Computed values

Compound; Space group; Case; Theory; Result
Ca8SnGeP2; I4/mmm; at 1 GPa; PBEsol; density of states N(E) averaged over approximately E_F ± 0.4 eV 0.388 states/eV per atom
cubic perovskite PbMoO3; Pm-3m; -; WC; density of states N(E) averaged over approximately E_F ± 0.4 eV 0.464 states/eV per atom
AgAuNi8; P2/m; -; LDA (VWN); "density of states N(E) averaged over approximately E_F ± 0.4 eV 1.470 states/eV per atom; spin polarisation of the electronic states near the Fermi level -60.56 %; maximum local spin moment 0.671 μ_B"
ordered Ta0.75Nb1.25Mo; I4/mmm; -; r2SCAN+SOC; "density of states N(E) averaged over approximately E_F ± 0.4 eV 0.920 states/eV per atom; Ta2Mo–Nb2Mo mixing energy (P4/mmm endmembers as reference) 3.256 meV per atom"